At the DFT-HSE06 level, K2ZnTiSe4 [#121] (window: 150 450) shows a wavenumber of the most intense Raman band in the 150–450 cm⁻¹ region at the HSE06 level of 223 cm⁻¹, a HSE06-calculated scattering efficiency S of the strongest Raman band in the 150–450 cm⁻¹ region of 1115.2 10⁻⁹ per cm and steradian, a HSE06 Raman efficiency summed over all non-longitudinal modes between 150 and 450 cm⁻¹ of 1379.4 10⁻⁹ per cm and steradian, a Raman area ratio A_peak/A_total (strongest peak within 150–450 cm⁻¹ over full spectrum, HSE06) of 51 % and a maximum phonon frequency ω_max at Γ (HSE06, no NAC) of 326 cm⁻¹.